gaseous C6F14⁻, doublet, much stretched, anion of: perfluorohexane by ωB97X-D3(BJ) → shortest C–F interatomic distance 1.336 Å, shortest C-C distance 1.482 Å
gaseous CF3CHFCF3⁻, doublet, much stretched, anion of: 1,1,1,2,3,3,3-heptafluoropropane by ωB97X-D3(BJ) → shortest C–F interatomic distance 1.347 Å, shortest C-C distance 1.467 Å, shortest C–H interatomic distance 1.077 Å
gaseous C4F10⁻, doublet, much stretched, anion of: decafluorobutane by ωB97X-D3(BJ) → shortest C–F interatomic distance 1.328 Å, shortest C-C distance 1.485 Å
gaseous CF3OCF3⁻, doublet, in loosely held pieces, anion of: bis(trifluoromethyl) ether by ωB97X-D3(BJ) → shortest C–F interatomic distance 1.330 Å, shortest C–O interatomic distance 1.229 Å
gaseous CH2FCH2F⁻, doublet, in loosely held pieces, anion of: 1,2-difluoroethane by ωB97X-D3(BJ) (remark: the ion is at best metastable) → shortest C–F interatomic distance 1.427 Å, shortest C–H interatomic distance 1.088 Å, R_C–C 1.470 Å
gaseous CF3SH⁻, doublet, in loosely held pieces, anion of: trifluoromethanethiol by ωB97X-D3(BJ) → shortest C–F interatomic distance 1.376 Å, C–S distance 1.707 Å, S–H distance 2.030 Å